Cd_Ca in ordered Sr0.5Ca0.5RhGe (space group P4mm) (1 in 4) was studied in r2SCAN+D3(BJ)-ATM+SOC, where its substitution energy equals 1.2 eV.
CsKPtTe2 (space group Imm2) was studied in r2SCAN meta-GGA (remark: doubtful), where its electron band mass equals 0.50 m0.
A neutral Al vacancy (site 3 of 3) in Zr2CoAl8 (space group P4/mmm) (33-atom cell) was studied in HSE06 hybrid DFT, where its electronic DOS in a window of about ±0.4 eV centered on the Fermi energy equals 0.286 states/eV per atom.
Within TASK, a two-dimensional crystal of HfTe6TiZr (space group Cm) (2 layers) is found to have a theoretical E_gap of 0.0 eV.
Within r2SCAN+D3(BJ)-ATM, S_Br in Br2IV (space group Cmcm) (1 in 16) is found to have a net spin magnetic moment per cell of 15 μ_B and a highest spin moment of any atom of 1.942 μ_B.
Neutral V_B in B4Co3Fe4Ni (space group Amm2) (36-atom cell, from the pure elements) was studied in DFT (PBEsol), where its formation energy equals 1.7 eV.
The (11-20) surface of MgY2S3 (space group P-3m1) (7.6 Å film) was studied in DFT (PBEsol), where its electron work function equals 2.8 eV.
the AlLiO2 (110) surface (space group I4_1/amd) (5.5 Å film) was studied in PBEsol+D3(BJ) (remark: doubtful: it includes the strain energy of another functional's geometry), where its surface energy equals 2.8 J m⁻².
Within HSEsol, Ga11Ti5 (space group P4mm) is found to have an electronic DOS in a window of about ±0.4 eV centered on the Fermi energy of 0.264 states/eV per atom.
Within DFT-LDA, ordered LiSrAs0.75P0.25 (space group Pm) (remark: doubtful: it includes the strain energy of another functional's geometry) is found to have a mixing enthalpy with respect to Pnma LiSrAs and Pnma LiSrP of 1.795 meV/atom.
Within r2SCAN meta-GGA, the InNSr (100) surface (space group P4/nmm) (9.6 Å film) is found to have an average distance from each atom to its closest neighbor of 2.208 Å, a slab thickness between the outermost nuclei of 8.058 Å and a minimum distance between any two atoms of 2.015 Å.
The (100) surface of LaInOSe2 (space group P4/nmm) (4.1 Å film) was studied in PBEsol+D3(BJ), where its surface energy equals 0.8 J m⁻².
Within DFT (PBEsol), the Mo2Pd3 (101) surface (space group I4/mmm) (8.1 Å film) is found to have a theoretical E_gap of 0.0 eV.
Neutral V_Zr in CuSnZr (space group P6_3mc) (36-atom cell, from the pure elements) was studied in DFT-LDA (remark: doubtful: it includes the strain energy of another functional's geometry), where its formation energy equals 2.0 eV.
Within DFT (PBEsol), HfAg3 (space group P4/nmm) (remark: without LO-TO splitting) is found to have a highest-frequency Γ mode without LO–TO splitting of 168 cm⁻¹.
Within DFT (PBEsol), Nb2W2Mo3 (space group C2/m) (remark: without LO-TO splitting) is found to have a highest-frequency Γ mode without LO–TO splitting of 275 cm⁻¹.